Calculated properties

* ZnCdSi in P-6m2, no. 187, under 4 GPa pressure: SCAN mean density of states in a window of roughly ±0.2 eV centred on EF 0.325 states/eV per atom
* zirconium titanate in I-4m2, no. 119, +2% biaxial strain parallel to (001): PBE effective mass of electrons 0.75 m_e
* manganese selenide in P63/mmc, no. 194: PBEsol (remark: not the ground state) a-axis lattice constant 3.762 Å, lattice constant c 5.669 Å, mass density 6.400 g/cc, avg. NN distance rNN 2.594 Å, minimum first-shell distance around Se 2.594 Å, largest Se–ligand distance in the first coordination shell 2.594 Å [expt.: a = 3.87, c = 6.3 Å (NiAs type, powder, 4.2 K, neutron diffraction); MnSe (α, NaCl type, Fm-3m): density = 5.47 g/cm³ (X-ray lattice constant)]
* Zn5MgSb4 in P-42m, no. 111: PBE cell volume per atom 26.5 Å³ per atom